Calculated properties

| Crystal | Space group | System | experiment | Theory | Remark | Result |
|---|---|---|---|---|---|---|
| tetragonal MgZn8 | I4/mmm | - | - | HSE06 | - | average DOS within approximately ±0.2 eV of the Fermi level 0.276 states/eV per atom |
| tetragonal Ir3Y2Zr | P4/mmm | biaxially strained by -2% in the (001) plane | - | BLYP | doubtful | average DOS within approximately ±0.2 eV of the Fermi level 0.410 states/eV per atom |
| Hf6AlGaN2 | Amm2 | - | - | LDA | - | average DOS within approximately ±0.2 eV of the Fermi level 0.482 states/eV per atom |
| tetragonal Al2Mo2Ti | P4/mbm | - | - | MS-PBEl | - | average DOS within approximately ±0.2 eV of the Fermi level 0.338 states/eV per atom |
| 1T-silicon ditelluride | - | -2.4% uniaxial strain parallel to [1-100] | - | HSE06+D3(BJ) | doubtful: the k-mesh, or the interpolation on it, may be too coarse | average DOS within approximately ±0.2 eV of the Fermi level 0.313 states/eV per atom |
| orthorhombic As2GaIn3N2 | Pmm2 | - | - | r²SCAN | - | average DOS within approximately ±0.2 eV of the Fermi level 0.126 states/eV per atom |
| hcp Zn | P63/mmc | - | - | PBEsol | - | average DOS within approximately ±0.2 eV of the Fermi level 0.181 states/eV per atom; mean Fermi velocity ⟨vF⟩ 14.64 10⁵ m/s |
| anti-CdI2-type Ti2O | P-3m1 | +1% uniaxial strain along [0001] | - | revTPSS | - | average DOS within approximately ±0.2 eV of the Fermi level 0.364 states/eV per atom; mean Fermi velocity ⟨vF⟩ 3.906 10⁵ m/s |
| VMn2Sn | P4/mmm | - | - | LDA | doubtful | average DOS within approximately ±0.2 eV of the Fermi level 0.866 states/eV per atom; mean Fermi velocity ⟨vF⟩ 2.539 10⁵ m/s; spin polarization near EF -20.63 %; maximum local spin moment 1.624 μB |
| Pd5Zn3 | Cmmm | - | - | r²SCAN | - | average DOS within approximately ±0.2 eV of the Fermi level 0.315 states/eV per atom |
| hexagonal Al2GaLa2Sn | P-6m2 | - | - | LAK | - | average DOS within approximately ±0.2 eV of the Fermi level 0.371 states/eV per atom |
| PdCu3Au | Cm | at 12 GPa | - | r²SCAN | - | average DOS within approximately ±0.2 eV of the Fermi level 0.294 states/eV per atom |
| cubic perovskite NbO3Sr | Pm-3m | pressure: 10 GPa | - | PBEsol | - | average DOS within approximately ±0.2 eV of the Fermi level 0.219 states/eV per atom |
| Ti4AuAl3 | P4/mmm | - | - | PBEsol | - | average DOS within approximately ±0.2 eV of the Fermi level 0.920 states/eV per atom; Voigt–Reuss–Hill shear modulus 65.98 GPa; Young's modulus E in the Hill approximation 169.0 GPa; elastic stiffness coefficient c11 191.4 GPa; elastic stiffness coefficient c12 85.14 GPa; elastic stiffness coefficient c13 106.5 GPa |
| trigonal Mo2Se3Te3Ti | P3m1 | - | - | rev-vdW-DF2 | - | average DOS within approximately ±0.2 eV of the Fermi level 0.566 states/eV per atom |
| rhombohedral AgAl4GdGe2 | R-3m | - | - | PBEsol | - | average DOS within approximately ±0.2 eV of the Fermi level 0.326 states/eV per atom; spin polarization near EF -34.01 %; maximum local spin moment 6.957 μB |
| orthorhombic FeRh (iron rhodium) | Pmma | - | FeRh (CsCl type, Pm-3m): ordered moment 3.3 μB (for Fe, antiferromagnetic phase, neutron diffraction) | LDA | not the ground state | average DOS within approximately ±0.2 eV of the Fermi level 1.676 states/eV per atom; spin polarization near EF 37.72 %; maximum local spin moment 1.456 μB |
| tetragonal CuGa3La | I4mm | ε = +2% along [110], all other strain components zero | - | WC | - | average DOS within approximately ±0.2 eV of the Fermi level 0.335 states/eV per atom; strain energy Es 3.287 meV atom⁻¹; longitudinal stress in uniaxial tension (+) or compression (−) 2.704 GPa |
| L21 Co2FeGa | - | pressure: 6 GPa | - | optB86b-vdW+SOC | - | average DOS within approximately ±0.2 eV of the Fermi level 0.338 states/eV per atom; maximum local spin moment 2.694 μB; largest orbital moment magnitude on any atom 0.051 μB |
| tetragonal AgIn4Ni | P4/mmm | biaxially strained by +1.5% in the (001) plane | - | PBEsol | - | average DOS within approximately ±0.2 eV of the Fermi level 0.415 states/eV per atom; strain energy Es 2.981 meV atom⁻¹; half-trace of the in-plane stress tensor (compression negative) 1.719 GPa |
| trigonal HfS2SnTe2 | P-3m1 | biaxially strained by -1% in the (0001) plane | - | rev-vdW-DF2 | - | average DOS within approximately ±0.2 eV of the Fermi level 0.221 states/eV per atom; half-trace of the in-plane stress tensor (compression negative) -1.083 GPa |
| trigonal CoH6K2Mg | P-3m1 | pressure: 10 GPa | - | GAM | - | average DOS within approximately ±0.2 eV of the Fermi level 0.303 states/eV per atom |
| monoclinic C5Nb2Ta2 | Cm | biaxially strained by -1.2% in the (001) plane | - | r²SCAN | - | average DOS within approximately ±0.2 eV of the Fermi level 0.356 states/eV per atom; strain energy Es 6.429 meV atom⁻¹; half-trace of the in-plane stress tensor (compression negative) -7.135 GPa |
| TaRuPd4 | F-43m | - | - | MS-B86bl | - | average DOS within approximately ±0.2 eV of the Fermi level 0.625 states/eV per atom; spin polarization near EF 21.43 %; maximum local spin moment 1.076 μB |
| cubic CoGaMnTi | F-43m | biaxially strained by -2.4% in the (001) plane | - | LDA | - | average DOS within approximately ±0.2 eV of the Fermi level 1.036 states/eV per atom; mean Fermi velocity ⟨vF⟩ 1.448 10⁵ m/s; spin polarization near EF -80.60 %; maximum local spin moment 0.772 μB; E_MAE (easy axis > 0) -0.011 meV atom⁻¹; uniaxial magnetocrystalline anisotropy constant Ku (positive for easy axis) -0.150 MJ/m³ |
| monoclinic CuO6Pb2W | C2/m | - | - | PBEsol | - | average DOS within approximately ±0.2 eV of the Fermi level 0.195 states/eV per atom; spin polarization near EF -96.24 %; maximum local spin moment 0.617 μB |
| MgLa3O | Pm-3m | +2% uniaxial strain along [001] | - | LDA | - | average DOS within approximately ±0.2 eV of the Fermi level 0.817 states/eV per atom |
| tetragonal Pd2Si | I4/mmm | +3.38% shear deformation between [100] and [001] | - | HSE06 | - | average DOS within approximately ±0.2 eV of the Fermi level 0.268 states/eV per atom |
| Sc5IrIn4 | P4/mmm | - | - | LDA (VWN) | - | average DOS within approximately ±0.2 eV of the Fermi level 0.862 states/eV per atom |
| CoPd5Si3 | I-4m2 | - | - | LDA | - | average DOS within approximately ±0.2 eV of the Fermi level 0.338 states/eV per atom |
| SnZrSe2Te2 | Cm | -1.2% biaxial strain in the (100) plane | - | HSE06+D3(BJ) | - | average DOS within approximately ±0.2 eV of the Fermi level 0.162 states/eV per atom |
| trigonal CuIn5Pd4 | P3m1 | - | - | LAK | - | average DOS within approximately ±0.2 eV of the Fermi level 0.402 states/eV per atom |